When Mg on Si's site next to Sn on Si's site in alpha-quartz SiO2 (space group P3221) (in its lowest form at each charge) is calculated with HSEsol (remark: not checked against measurements), the E(-/2-) - E_VBM is 3.25 eV, the linear pressure coefficient of ε(-1/-2) − E_VBM is 66 meV/GPa and the linear pressure coefficient of E_CBM − ε(-1/-2) is 38 meV/GPa. We ran HSE06 on Ni_Sn in rutile tin dioxide (total magnetic moment 0 μB for q = 0 and 1 μB for q = -1, metastable configuration at q = -1) and found that its acceptor ionization energy (0/-) is 1.31 eV and its E_CBM - E(0/-) is 1.55 eV. When the Sc_Ga–V_Ga pair in wurtzite gallium nitride (minimum-energy configuration at every charge state) is calculated with HSE06 (remark: not checked against measurements), the E(-/2-) - E_VBM is 1.84 eV, the linear pressure coefficient of ε(-1/-2) − E_VBM is 3 meV/GPa and the linear pressure coefficient of E_CBM − ε(-1/-2) is 35 meV/GPa. When W_i in m-hafnium oxide (N↑ − N↓ equivalent to 1 μB at q = +1 and 0 μB at q = 0) is calculated with HSE06 (remark: the spin is unsure), the E(+/0) - E_VBM is 4.46 eV and the donor ionization energy (+/0) is 1.26 eV. We ran r2SCAN on the La_Zr–Ta_Zr pair in monoclinic zirconia (minimum-energy configuration at every charge state) (remark: not checked against measurements) and found that its acceptor ionization energy (0/-) is 4.00 eV, its linear pressure coefficient of ε(0/-1) − E_VBM is 14 meV/GPa and its linear pressure coefficient of E_CBM − ε(0/-1) is -13 meV/GPa. When Ge_Al in sapphire (alumina) (N↑ − N↓ equivalent to 1 μB at q = 0 and 0 μB at q = -1) is calculated with r2SCAN (remark: one charge is never the lowest (negative U); this method missed its lab check), the acceptor ionization energy (0/-) is 4.52 eV and the E_CBM - E(0/-) is 2.63 eV. We ran HSE06 on Fe_Ge in rutile germanium dioxide (minimum-energy configuration at every charge state) (remark: not checked against measurements) and found that its E(+/0) - E_VBM is 0.19 eV, its linear pressure coefficient of ε(+1/0) − E_VBM is -8 meV/GPa and its linear pressure coefficient of E_CBM − ε(+1/0) is 61 meV/GPa. When C_O in ordered Hf0.5Zr0.5O2 (space group No. 7) (O site, 2 Hf + 2 Zr neighbours at a mean 2.19 Å, net moment 0 μB at charge +2 and 1 μB at charge +1, metastable form at charge +1) is calculated with HSE06 (remark: it has rearranged away from the named sites; one charge is never the lowest (negative U)), the E(2+/+) - E_VBM is 4.39 eV and the E_CBM - E(2+/+) is 1.23 eV. We ran HSE06 on an adatom of O on free-standing monolayer SnO (remark: the adatom has sunk in, nearly as a split interstitial; one charge is never the lowest in HSE06 (negative U); such values missed their lab check) and found that its acceptor ionization energy (0/-) is 2.86 eV, its E_CBM - E(0/-) is 1.13 eV and its Fermi-level position of the 0/-1 charge-state transition, with the vacuum level as zero is -3.24 eV. When Ca_Nb in ferroelectric lithium niobate is calculated with r²SCAN with HSE06 band edges (remark: the host's gap is unsure; the carriers probably lie mostly on the host's atoms), the E(+/3-) - E_VBM is 1.58 eV and the E_CBM - E(+/3-) is 3.45 eV. When the Pt_Si–Sn_Si pair in c-silicon (minimum-energy configuration at every charge state) is calculated with r2SCAN (remark: the spin is unsure), the E(+/0) - E_VBM is 0.25 eV, the linear pressure coefficient of ε(+1/0) − E_VBM is -7 meV/GPa and the linear pressure coefficient of E_CBM − ε(+1/0) is -11 meV/GPa. We ran DD-RSH-CAM on vanadium replacing Sc in cubic scandium oxide (space group No. 206) (substitutional on Wyckoff letter d (multiplicity 24), surrounded by 6 oxygen atoms averaging 2.12 Å away) (remark: less sure for a partly filled d or f shell; the host's gap may be too wide; this method missed its lab check) and found that its E(2+/+) - E_VBM is 1.78 eV, its E_CBM - E(2+/+) is 5.50 eV, its E(+/0) - E_VBM is 2.84 eV, its donor ionization energy (+/0) is 4.44 eV, its acceptor ionization energy (0/-) is 5.31 eV and its E_CBM - E(0/-) is 1.97 eV. When Ti_Zn in zinc-blende ZnS (minimum-energy configuration at every charge state) is calculated with r2SCAN (remark: not checked against measurements), the E(2+/+) - E_VBM is 0.52 eV, the linear pressure coefficient of ε(+2/+1) − E_VBM is -30 meV/GPa and the linear pressure coefficient of E_CBM − ε(+2/+1) is 88 meV/GPa. We ran r²SCAN with HSE06 band edges on Ni_Sn in tetragonal zinc orthostannate (space group No. 91) (remark: less sure for a partly filled d or f shell; the host's gap may be too narrow; this method missed its lab check) and found that its acceptor ionization energy (0/-) is 2.25 eV, its E_CBM - E(0/-) is 1.02 eV, its E(-/2-) - E_VBM is 2.86 eV and its E_CBM - E(-/2-) is 0.42 eV. We ran r2SCAN on the Mg_Si–Si_C pair in 4H-silicon carbide (minimum-energy configuration at every charge state) (remark: not checked against measurements) and found that its E(3+/0) - E_VBM is 0.68 eV, its linear pressure coefficient of ε(+3/0) − E_VBM is 15 meV/GPa and its linear pressure coefficient of E_CBM − ε(+3/0) is -13 meV/GPa. When Cr_Ti in anatase (titanium dioxide) (N↑ − N↓ equivalent to 1 μB at q = +1 and 2 μB at q = 0) is calculated with HSE06, the E(+/0) - E_VBM is 1.23 eV and the donor ionization energy (+/0) is 2.45 eV. When interstitial N in InAlP2 (space group P-4m2) is calculated with DD-RSH-CAM (remark: a lower state may be missing; this method missed its lab check), the E(+/0) - E_VBM is 0.52 eV, the donor ionization energy (+/0) is 1.85 eV, the acceptor ionization energy (0/-) is 1.10 eV and the E_CBM - E(0/-) is 1.28 eV. We ran r2SCAN on the N_Ge–Sn_Ge pair in diamond-cubic germanium (minimum-energy configuration at every charge state) and found that its acceptor ionization energy (0/-) is 0.31 eV, its linear pressure coefficient of ε(0/-1) − E_VBM is 15 meV/GPa and its linear pressure coefficient of E_CBM − ε(0/-1) is 31 meV/GPa. We ran r²SCAN+rVV10 + spin-orbit coupling on Re interstitial inside the layer of free-standing monolayer 2H-MoS2 (remark: the same atoms are lower as another defect; such values missed their lab check) and found that its E(+/0) - E_VBM is 0.64 eV, its donor ionization energy (+/0) is 1.09 eV, its Fermi-level position of the +1/0 charge-state transition, with the vacuum level as zero is -5.48 eV, its acceptor ionization energy (0/-) is 1.69 eV, its E_CBM - E(0/-) is 0.04 eV and its Fermi-level position of the 0/-1 charge-state transition, with the vacuum level as zero is -4.44 eV. We ran r2SCAN on the Hf_Si–V_N pair in beta-silicon nitride (N sublattice position coordinated by 3 Si atoms, mean separation 1.73 Å, total spin magnetization 1 μB (charge state +2), 0 μB (charge state +1)) (remark: one charge is never the lowest (negative U); one charge would lose its carrier to a band; this method missed its lab check) and found that its E(2+/+) - E_VBM is -0.44 eV and its E_CBM - E(2+/+) is 5.42 eV. When Sn on Te's site in Mg3CdTe4 (space group P-43m) (an ordered alloy) is calculated with r²SCAN+rVV10 with HSE06 band edges (remark: spin-orbit coupling matters here, and is left out; the host's gap may be too narrow), the E(2+/0) - E_VBM is 0.93 eV, the E_CBM - E(2+/0) is 1.82 eV, the acceptor ionization energy (0/-) is 1.73 eV and the E_CBM - E(0/-) is 1.03 eV. When Ru_i in cubic ordered Mg0.25Zn0.75Se (space group No. 215) (ordered alloy) is calculated with DD-RSH-CAM (remark: a lower state may be missing; less sure for a partly filled d or f shell; this method missed its lab check), the E(2+/+) - E_VBM is 1.26 eV, the E_CBM - E(2+/+) is 2.12 eV, the E(+/0) - E_VBM is 2.20 eV and the donor ionization energy (+/0) is 1.18 eV. We ran r²SCAN with HSE06 band edges on Pd_i in cubic lanthanum oxide (space group No. 206) (remark: a lower state may be missing; the guest may have taken a host atom's site; less sure for a partly filled d or f shell; r2SCAN misplaces the host's 4f levels; a charge may not be stable; the host's gap may be too narrow) and found that its E(2-/3-) - E_VBM is 4.69 eV and its E_CBM - E(2-/3-) is 0.23 eV. We ran HISS on Li on C's site in C (space group Fd-3m) (net spin 2 μB at charge +1 and 3 μB at charge 0) (remark: the spin is unsure; this method missed its lab check) and found that its E(+/0) - E_VBM is 1.33 eV and its donor ionization energy (+/0) is 4.69 eV. When Ag_Ga in zinc-blende gallium arsenide (N↑ − N↓ equivalent to 2 μB at q = 0 and 1 μB at q = -1) is calculated with DD-r²SCAN, the acceptor ionization energy (0/-) is 0.35 eV and the E_CBM - E(0/-) is 1.00 eV. Experimentally, GaAs (F-43m) has a defect level above the valence band of 0.23 eV (for Ag, acceptor, substitutional, DLTS) and a defect level above the valence band of 0.24 eV (for Ag, acceptor). We ran HSE06 on Cl on Se's site beside a vacancy of Se in the same plane in free-standing monolayer 2H-MoSe2 (remark: such values missed their lab check) and found that its E(+/0) - E_VBM is 0.59 eV, its donor ionization energy (+/0) is 1.39 eV, its Fermi-level position of the +1/0 charge-state transition, with the vacuum level as zero is -5.13 eV, its acceptor ionization energy (0/-) is 1.62 eV, its E_CBM - E(0/-) is 0.36 eV and its Fermi-level position of the 0/-1 charge-state transition, with the vacuum level as zero is -4.10 eV. When Ni_i in antimonselite (antimony selenide) is calculated with HSE06 (remark: a lower state may be missing; less sure for a partly filled d or f shell; a charge may not be stable; this method missed its lab check), the E(3+/+) - E_VBM is 0.10 eV and the E_CBM - E(3+/+) is 1.34 eV. When Au_Hf in hafnon (hafnium silicate) is calculated with G0W0@r²SCAN + r²SCAN relaxation energies (remark: spin-orbit coupling matters here, and is left out; less sure for a partly filled d or f shell; the host's gap may be too narrow; not converged with the cell's size; not checked against measurements), the E(+/0) - E_VBM is 0.95 eV, the E(-/2-) - E_VBM is 2.98 eV and the E(2-/3-) - E_VBM is 5.38 eV. When Sb on Y's site in cubic Y2O3 (space group Ia-3) (on the Y site with 6 O neighbours at a mean 2.28 Å, net spin 0 μB at charge 0 and 1 μB at charge -1, in a metastable form at charge -1) is calculated with HISS (remark: one charge is never the lowest (negative U); this method missed its lab check), the acceptor ionization energy (0/-) is 5.55 eV and the E_CBM - E(0/-) is 0.87 eV. When the Li_Be–H_i pair in wurtzite beryllium oxide (space group No. 186) (minimum-energy configuration at every charge state) is calculated with HSE06 (remark: not checked against measurements), the E(+/0) - E_VBM is 0.14 eV, the linear pressure coefficient of ε(+1/0) − E_VBM is -1 meV/GPa and the linear pressure coefficient of E_CBM − ε(+1/0) is 51 meV/GPa. When Ga_Pb in B1 lead sulfide is calculated with r²SCAN+rVV10 with HSE06 band edges (remark: spin-orbit coupling matters here, and is left out; this method missed its lab check), the E(+/-) - E_VBM is 0.67 eV and the E_CBM - E(+/-) is 0.14 eV. We ran DD-RSH-CAM on Pd on As's site in As2Se3 (space group C2/m) (on the 4i site with 3 Se neighbours at a mean 2.47 Å) (remark: less sure for a partly filled d or f shell; a charge may not be stable; this method missed its lab check) and found that its E(2-/3-) - E_VBM is 0.81 eV and its E_CBM - E(2-/3-) is 0.13 eV.